[r2SCAN on HSE06 geometries] boron nitride (F4̄3m, cubic), (V_N–S_N) defect complex, charge +1, spin 1/2, about Cs symmetry, nucleus: B with 2 N at 1.55 Å, 1 S at 1.87 Å and 1 B at 2.00 Å, 2.66 Å from the atom with the most spin (remark: a lower, rearranged state exists): ¹¹B nuclear quadrupole coupling eQV_zz/h = 1.53 MHz, spin-up minus spin-down electron count in the atom's Voronoi cell = 0.126 electrons